Compound & Space group & System & Theory & Remark & Net spin on the atom (in its Voronoi cell) [electrons] \\
\hline
diamond cubic Si & Fd-3m & Pt on Si's site next to interstitial C, charge -1, spin 1/2, about Cs symmetry, nucleus: Si with 1 C at 1.81 Å and 3 Si at 2.34 to 2.42 Å, 1.81 Å from the atom with the most spin & PBEsol on HSE06 geometries & another electronic state than HSE06's & 0.006 \\